Calculated properties

We ran optB88-vdW//rev-vdW-DF2 on the Cl-transfer step from adsorbed AlCl3 to the Mo(110) surface, AlCl3* → AlCl2* + Cl* (remark: the same calculation in rev-vdW-DF2 missed its lab check; it probably has a faster way to split; no saddle, as the path falls straight to the products; further bonds break past the saddle) and found that its barrier along the proposed path, relative to the adsorbed reactant is 0.20 eV and its apparent activation energy along the proposed path, relative to the reactant in the gas phase is -2.23 eV.